Relaxed structures from a DFT study of B on Al's site at the As core of the 90° Shockley partial in AlAs (F-43m)

They can include metastable forms and reference structures, such as a clean host or a free molecule. Learned potentials proposed many of the starting structures, and made any amorphous part.

The defect in the dipole's cell (Al287As288B, charge -2), relaxed in r2SCAN:
576
Lattice="19.6482 -19.728 0.0167 22.0094 19.728 -0.0284 0 0 16.0645" pbc="T T T"
As 20.446 -16.852 0.032
Al 22.741 -16.022 0.026
As 15.689 -13.553 0.023
As 22.641 -13.557 0.014
Al 18.014 -12.73 0.019
As 10.993 -10.269 0.027
As 17.989 -10.263 0.012
Al 13.328 -9.428 0.006
Al 20.313 -9.441 0.005
As 20.359 -6.977 0.001
Al 8.612 -6.128 0.023
Al 15.722 -6.143 0.002
As 36.274 -3.786 -0.003
As 8.519 -3.67 0.026
Al 3.815 -2.871 0.027
Al 18.221 -2.864 -0.001
As 18.575 -0.419 -0.005
Al 7.933 0.4 0.047
As 35.49 2.833 0.027
As 21.198 2.884 -0.007
Al 23.533 3.713 -0.011
Al 37.81 3.708 0.008
Al 16.692 3.768 -0.005
As 30.658 6.103 0.021
As 16.755 6.211 -0.003
As 23.64 6.173 -0.003
Al 19.053 7.014 -0.003
Al 25.977 6.974 0
Al 32.996 6.963 0.006
As 26.004 9.442 0.002
As 19.062 9.466 0.002
Al 14.46 10.223 0.011
Al 21.367 10.284 -0.001
Al 28.332 10.27 0.008
As 14.432 12.662 0.046
As 21.32 12.742 0.001
As 28.301 12.739 -0.001
Al 16.718 13.498 -0.006
Al 23.63 13.56 -0.001
As 23.514 16.019 -0.002
Al 18.881 16.834 -0.004
Al 31.857 -3.003 0.104
As 3.462 -0.421 0.097
Al 1.133 0.418 0.054
Al 30.655 3.612 0.051
Al 13.979 0.621 0.251
As 32.479 -0.615 0.653
Al 11.655 0.608 1.363
As 34.74 -0.607 1.791
As 12.264 -3.574 1.863
Al 28.507 -2.935 1.898
As 28.821 -0.48 1.884
Al 24.376 0.427 1.936
As 10.974 2.934 1.923
As 16.986 -16.843 2.038
Al 19.295 -16.016 2.038
As 19.179 -13.556 2.026
As 26.07 -13.523 1.992
Al 14.483 -12.762 2.03
Al 21.49 -12.735 2.02
As 14.482 -10.276 2.02
As 21.456 -10.275 2.013
As 28.337 -10.273 1.99
Al 30.643 -9.492 1.985
Al 9.833 -9.404 2.038
Al 16.819 -9.444 2.021
Al 23.763 -9.444 2.009
As 30.619 -7.053 1.967
As 16.866 -6.973 2.021
As 23.794 -6.989 2.002
As 9.845 -6.908 2.029
Al 19.207 -6.154 2.009
Al 26.105 -6.18 1.993
Al 12.196 -6.06 1.958
As 5.032 -3.677 2.043
As 19.361 -3.691 2.005
As 26.2 -3.722 1.98
Al 35.104 -3.041 2.001
Al 21.714 -2.859 1.976
Al 14.709 -2.811 1.988
As 22.024 -0.406 1.982
Al 17.546 0.418 2.034
Al 39.322 0.428 2.01
As 4.234 2.868 2.014
As 17.771 2.88 2.005
As 24.706 2.875 1.983
Al 27.089 3.638 1.979
Al 34.202 3.577 2.023
Al 20.076 3.714 2.009
Al 6.495 3.756 1.97
Al 13.239 3.8 1.971
As 27.155 6.121 1.996
As 34.155 6.082 2.009
As 13.299 6.235 2.002
As 20.179 6.175 2.009
Al 8.718 7.015 1.955
Al 15.607 6.997 2.009
Al 22.494 6.999 2.01
Al 29.497 6.951 2.034
As 15.61 9.439 2.022
As 29.52 9.441 2.017
As 22.522 9.462 2.012
Al 17.904 10.267 2.015
Al 24.844 10.279 2.013
As 17.856 12.718 2.021
As 24.81 12.746 2.013
Al 20.149 13.551 2.011
Al 27.133 13.585 2.014
As 20.027 16.008 2.011
Al 22.317 16.845 2.005
As 21.996 19.302 2.01
Al 32.92 -6.302 2.082
Al 7.358 -2.796 2.071
As 15.272 -0.414 2.066
Al 4.653 0.421 2.08
As 31.768 2.784 2.107
As 32.832 -3.875 2.15
As 7.033 -0.346 2.192
Al 31.066 0.403 2.347
As 11.798 -0.386 3.679
As 29.478 -3.907 3.934
Al 11.208 -2.76 3.934
Al 27.73 0.376 3.887
As 20.445 -16.855 4.045
Al 22.745 -16.028 4.04
As 15.68 -13.569 4.035
As 22.632 -13.57 4.028
Al 18.005 -12.743 4.032
Al 24.93 -12.744 4.017
As 10.997 -10.276 4.039
As 17.982 -10.278 4.025
As 24.885 -10.292 4.014
Al 20.303 -9.455 4.02
Al 27.188 -9.491 4.003
Al 13.322 -9.401 4.021
As 27.183 -7.054 4.003
As 20.346 -6.993 4.014
As 13.345 -6.908 3.998
Al 29.496 -6.319 3.996
Al 22.663 -6.161 4.007
Al 15.706 -6.119 4.027
Al 8.688 -6.014 4.042
As 15.818 -3.651 4.034
As 22.795 -3.702 3.999
As 8.719 -3.496 4.048
Al 3.785 -2.878 4.041
Al 25.115 -2.876 3.99
Al 18.208 -2.849 4.014
As 3.437 -0.425 4.036
As 25.408 -0.424 3.972
As 38.11 -0.422 3.954
Al 1.108 0.414 4.034
Al 14.093 0.399 4.041
Al 20.928 0.421 4.026
Al 35.724 0.404 3.964
As 28.23 2.814 4.016
As 14.328 2.873 3.967
As 21.221 2.877 4.008
As 35.452 2.855 4.019
As 7.571 3.012 4.003
Al 16.627 3.697 4.007
Al 23.558 3.702 4.004
Al 37.791 3.691 4.007
Al 9.871 3.786 3.952
As 9.861 6.231 3.957
As 16.723 6.157 4.018
As 23.66 6.168 4.009
Al 12.154 7.033 3.998
Al 19.026 6.987 4.018
Al 25.999 6.973 4.012
Al 32.998 6.956 4.025
As 19.045 9.446 4.025
As 12.139 9.47 3.996
As 26.032 9.453 4.014
Al 14.454 10.227 4.031
Al 21.352 10.274 4.021
Al 28.362 10.305 4.024
As 21.304 12.734 4.024
As 28.365 12.796 4.015
Al 16.696 13.524 4.032
Al 23.615 13.553 4.018
As 23.488 16.012 4.017
Al 18.838 16.85 4.002
As 36.226 -3.752 4.055
As 18.584 -0.405 4.078
Al 30.638 3.623 4.115
As 30.654 6.109 4.064
As 14.424 12.659 4.064
Al 31.7 -3.032 4.17
Al 8.053 0.613 4.282
As 31.215 -0.617 4.584
Al 10.374 0.607 5.389
As 28.905 -0.641 5.76
As 10.986 2.941 5.94
Al 19.27 -16.034 6.049
As 19.164 -13.57 6.043
As 26.064 -13.529 6.039
Al 14.516 -12.725 6.045
Al 21.477 -12.75 6.037
As 14.497 -10.251 6.026
As 21.441 -10.288 6.031
As 28.334 -10.281 6.011
Al 23.747 -9.462 6.019
Al 30.64 -9.492 6.03
Al 9.836 -9.412 6.05
Al 16.829 -9.439 6.033
As 30.617 -7.062 6.034
As 16.874 -6.975 6.024
As 23.768 -7.008 6.018
As 9.847 -6.915 6.046
Al 19.209 -6.159 6.024
Al 26.078 -6.214 6.013
Al 12.196 -6.062 6.028
As 26.153 -3.765 6.003
As 5.009 -3.709 6.035
As 19.35 -3.701 6.018
As 12.26 -3.572 6.027
Al 28.471 -3.054 5.985
Al 21.69 -2.865 6.016
Al 7.322 -2.813 6.038
As 34.812 -0.455 6.022
As 22.047 -0.418 6.024
Al 24.378 0.422 6.017
Al 39.245 0.409 6.007
As 4.222 2.87 6.037
As 17.752 2.87 6.017
As 24.698 2.874 6.017
Al 13.269 3.745 5.981
Al 20.072 3.696 6.014
Al 27.068 3.662 6.024
Al 6.493 3.751 6.036
As 27.151 6.137 6.029
As 13.287 6.201 5.999
As 20.178 6.161 6.02
As 34.205 6.162 6.034
Al 8.717 7.005 5.977
Al 15.591 6.993 6.025
Al 22.495 6.985 6.018
As 15.596 9.44 6.044
As 22.521 9.448 6.022
As 29.519 9.447 6.038
Al 17.892 10.273 6.031
Al 24.844 10.26 6.023
As 17.842 12.727 6.045
As 24.803 12.725 6.02
Al 20.133 13.568 6.026
Al 27.122 13.562 6.017
As 19.998 16.028 6.024
Al 22.296 16.856 6.019
As 21.972 19.314 6.007
As 16.951 -16.855 6.051
Al 32.914 -6.27 6.082
As 32.848 -3.845 6.14
Al 35.066 -2.914 6.063
Al 14.678 -2.791 6.064
As 6.754 -0.413 6.11
Al 4.479 0.408 6.075
Al 17.383 0.422 6.071
As 31.955 2.842 6.106
Al 34.278 3.69 6.063
Al 29.494 6.959 6.066
As 14.997 -0.343 6.186
Al 32.543 0.432 6.319
As 10.226 -0.406 7.686
Al 10.842 -2.786 7.941
Al 28.045 0.331 7.917
As 22.629 -13.571 8.045
Al 24.917 -12.714 8.034
As 17.98 -10.271 8.046
As 24.881 -10.27 8.031
Al 20.302 -9.451 8.041
Al 27.189 -9.481 8.02
Al 13.329 -9.431 8.041
As 13.373 -6.954 8.015
As 20.342 -6.987 8.038
As 27.184 -7.044 8.024
Al 29.485 -6.264 8.048
Al 22.663 -6.16 8.032
Al 15.725 -6.146 8.037
As 15.866 -3.688 8.032
As 22.803 -3.699 8.028
Al 18.232 -2.868 8.038
Al 25.128 -2.856 8.016
As 18.587 -0.424 8.024
As 25.583 -0.424 7.961
As 38.175 -0.418 8.043
Al 20.908 0.42 8.011
As 28.278 2.8 8.004
As 7.634 2.878 8.017
As 21.208 2.875 8.024
As 14.408 3.023 8.012
Al 23.547 3.702 8.024
Al 37.78 3.693 8.043
Al 9.888 3.772 7.954
Al 16.692 3.768 8.026
As 9.857 6.216 7.982
As 16.755 6.211 8.031
As 23.647 6.164 8.03
Al 12.157 7.009 8.011
Al 19.052 7.015 8.027
Al 25.988 6.956 8.042
As 26.01 9.429 8.037
As 12.141 9.452 8.024
As 19.061 9.467 8.032
Al 21.365 10.288 8.028
Al 28.336 10.264 8.047
As 21.315 12.746 8.027
As 28.303 12.734 8.033
Al 16.677 13.558 8.049
Al 23.626 13.563 8.026
As 23.505 16.022 8.018
Al 18.823 16.856 8.039
As 20.434 -16.859 8.057
Al 22.73 -16.032 8.055
As 15.681 -13.563 8.057
Al 18.003 -12.739 8.054
As 10.995 -10.275 8.063
Al 8.614 -6.13 8.056
As 29.498 -3.849 8.068
As 8.522 -3.672 8.057
As 36.196 -3.721 8.088
Al 31.748 -2.951 8.14
Al 3.808 -2.869 8.051
As 31.45 -0.582 8.139
As 3.442 -0.421 8.114
Al 1.101 0.41 8.061
Al 7.935 0.401 8.076
Al 35.796 0.35 8.145
As 35.464 2.83 8.063
Al 30.673 3.57 8.11
As 30.67 6.077 8.065
Al 32.998 6.955 8.051
Al 14.443 10.254 8.051
As 14.399 12.697 8.087
Al 13.979 0.623 8.281
Al 11.655 0.61 9.394
As 12.264 -3.577 9.895
As 26.07 -13.525 10.026
As 21.451 -10.28 10.047
As 28.339 -10.271 10.025
Al 23.756 -9.452 10.043
As 23.781 -6.998 10.041
Al 26.09 -6.191 10.033
Al 12.195 -6.063 9.991
As 26.181 -3.739 10.03
Al 21.712 -2.861 10.05
Al 14.709 -2.813 10.019
As 28.82 -0.507 10.048
As 22.022 -0.409 10.02
Al 24.38 0.413 9.953
Al 39.325 0.418 10.032
As 4.232 2.868 10.042
As 10.974 2.937 9.954
As 17.772 2.877 10.033
As 24.711 2.863 10.023
Al 27.102 3.609 10.04
Al 20.077 3.71 10.033
Al 6.493 3.755 10.002
Al 13.239 3.804 9.999
As 27.161 6.099 10.045
As 13.298 6.24 10.03
As 20.181 6.171 10.035
Al 8.719 7.017 9.99
Al 15.604 7.005 10.038
Al 22.495 6.998 10.035
As 15.607 9.449 10.047
As 22.523 9.461 10.037
Al 17.9 10.277 10.039
Al 24.845 10.28 10.039
As 17.852 12.728 10.04
As 24.81 12.747 10.037
Al 20.144 13.56 10.036
Al 27.132 13.587 10.041
As 20.024 16.013 10.026
Al 22.313 16.847 10.025
As 22.002 19.302 10.032
As 16.979 -16.849 10.068
Al 19.285 -16.022 10.066
As 19.177 -13.56 10.058
Al 14.48 -12.766 10.067
Al 21.486 -12.74 10.052
As 14.482 -10.278 10.055
Al 30.645 -9.477 10.052
Al 9.832 -9.41 10.072
Al 16.818 -9.446 10.056
As 16.866 -6.974 10.058
As 30.619 -7.038 10.068
As 9.845 -6.913 10.062
Al 19.206 -6.155 10.051
Al 32.901 -6.2 10.114
As 5.03 -3.676 10.067
As 19.36 -3.693 10.059
Al 28.485 -2.945 10.109
Al 7.357 -2.795 10.098
Al 35.066 -2.804 10.103
As 15.272 -0.416 10.093
As 34.564 -0.426 10.093
Al 4.647 0.42 10.098
Al 17.547 0.415 10.06
Al 34.215 3.556 10.083
As 34.16 6.07 10.052
Al 29.505 6.928 10.074
As 29.522 9.425 10.054
As 32.814 -3.761 10.191
As 7.029 -0.345 10.217
As 31.806 2.713 10.159
Al 31.223 0.272 10.348
As 11.798 -0.387 11.709
Al 35.898 0.38 11.919
As 24.89 -10.288 12.047
Al 27.192 -9.491 12.038
As 27.186 -7.056 12.038
As 13.342 -6.911 12.032
As 36.263 -3.736 12.05
Al 11.205 -2.76 11.964
As 25.358 -0.425 12.02
Al 27.681 0.311 11.987
As 14.328 2.871 11.994
As 21.214 2.88 12.039
As 7.57 3.013 12.035
Al 16.626 3.696 12.033
Al 23.55 3.705 12.027
Al 37.805 3.706 12.046
Al 9.871 3.786 11.985
As 9.864 6.232 11.991
As 16.723 6.156 12.042
As 23.655 6.171 12.038
Al 12.16 7.026 12.033
Al 19.027 6.984 12.041
Al 25.994 6.979 12.037
As 19.05 9.441 12.042
As 12.152 9.461 12.039
As 26.029 9.458 12.043
Al 21.354 10.273 12.044
Al 28.36 10.307 12.05
As 21.31 12.732 12.043
As 28.362 12.799 12.043
Al 23.618 13.555 12.043
As 23.495 16.013 12.036
Al 18.877 16.857 12.038
As 20.447 -16.853 12.073
Al 22.746 -16.026 12.07
As 15.696 -13.556 12.069
As 22.636 -13.567 12.06
Al 18.016 -12.732 12.065
Al 24.932 -12.74 12.05
As 10.994 -10.284 12.074
As 17.992 -10.268 12.06
Al 13.318 -9.405 12.054
Al 20.313 -9.447 12.057
As 20.358 -6.986 12.055
Al 29.478 -6.276 12.088
Al 22.677 -6.153 12.052
Al 15.702 -6.12 12.062
Al 8.685 -6.013 12.072
As 15.81 -3.652 12.069
As 22.843 -3.699 12.066
As 8.716 -3.494 12.077
Al 3.79 -2.877 12.066
Al 25.182 -2.879 12.066
Al 18.197 -2.848 12.054
As 3.451 -0.423 12.062
As 18.573 -0.404 12.109
As 38.252 -0.416 12.052
Al 1.128 0.418 12.051
Al 14.094 0.397 12.068
Al 20.914 0.427 12.053
As 28.235 2.755 12.091
As 35.498 2.845 12.07
Al 30.653 3.559 12.145
As 30.66 6.065 12.101
Al 32.996 6.944 12.056
Al 14.459 10.248 12.054
As 14.431 12.686 12.068
Al 16.707 13.545 12.05
As 29.397 -3.842 12.247
Al 31.683 -3.047 12.26
Al 8.05 0.612 12.31
As 31.176 -0.667 12.79
Al 10.371 0.604 13.419
As 28.838 -0.898 13.813
As 28.343 -10.277 14.045
Al 26.161 -6.131 14.045
As 26.464 -3.652 14.035
B 28.519 -3.028 13.987
Al 21.693 -2.862 14.049
As 34.88 -0.456 13.97
Al 24.325 0.442 14.036
Al 39.372 0.431 14.041
As 10.986 2.938 13.971
As 17.747 2.874 14.048
As 24.682 2.888 14.047
Al 13.272 3.734 14.011
Al 20.065 3.701 14.043
Al 27.05 3.68 14.037
As 13.294 6.187 14.028
As 20.174 6.165 14.049
Al 8.721 7.008 14.011
Al 15.594 6.988 14.049
Al 22.491 6.989 14.046
As 17.866 12.707 14.047
As 24.8 12.731 14.05
Al 27.12 13.565 14.047
As 20.039 16.013 14.048
As 16.982 -16.842 14.088
Al 19.293 -16.016 14.084
As 19.184 -13.552 14.076
As 26.068 -13.525 14.072
Al 14.519 -12.723 14.073
Al 21.496 -12.728 14.07
As 21.471 -10.261 14.064
As 14.498 -10.249 14.059
Al 30.653 -9.5 14.067
Al 9.832 -9.409 14.078
Al 16.832 -9.436 14.065
Al 23.781 -9.42 14.052
As 30.652 -7.07 14.069
As 16.875 -6.972 14.057
As 23.836 -6.953 14.053
As 9.843 -6.913 14.077
Al 32.952 -6.286 14.111
Al 19.211 -6.155 14.058
Al 12.192 -6.061 14.059
As 5.008 -3.706 14.067
As 19.351 -3.697 14.052
As 12.253 -3.572 14.059
Al 35.147 -2.917 14.06
Al 7.321 -2.812 14.07
Al 14.669 -2.79 14.096
As 6.755 -0.412 14.142
As 22.012 -0.411 14.06
Al 4.48 0.41 14.109
Al 17.377 0.426 14.103
As 4.222 2.873 14.069
Al 34.31 3.684 14.08
Al 6.493 3.753 14.069
As 27.142 6.15 14.055
As 34.207 6.156 14.066
Al 29.488 6.962 14.077
As 15.605 9.437 14.059
As 29.516 9.449 14.064
As 22.518 9.452 14.051
Al 17.904 10.258 14.051
Al 24.84 10.267 14.051
Al 20.154 13.555 14.054
Al 22.329 16.851 14.052
As 22.06 19.314 14.056
As 32.934 -3.858 14.166
As 14.992 -0.342 14.218
As 31.978 2.812 14.171
Al 32.626 0.418 14.436
As 10.225 -0.405 15.718
As 29.493 -3.671 15.818
Al 27.927 0.339 15.875
Al 27.215 -9.449 16.049
As 13.371 -6.952 16.046
Al 29.526 -6.158 16.021
As 22.861 -3.688 16.029
Al 25.207 -2.859 15.999
Al 10.84 -2.785 15.974
As 25.532 -0.409 15.976
As 38.276 -0.429 16.05
Al 20.892 0.432 16.049
Al 35.958 0.386 15.967
As 28.263 2.8 15.998
As 7.633 2.877 16.05
As 14.408 3.02 16.047
Al 9.887 3.767 15.986
As 9.858 6.21 16.014
Al 12.164 6.988 16.04
As 12.157 9.425 16.046
Al 24.929 -12.695 16.065
As 24.904 -10.244 16.062
As 27.236 -6.997 16.055
Al 22.684 -6.148 16.054
As 15.858 -3.686 16.062
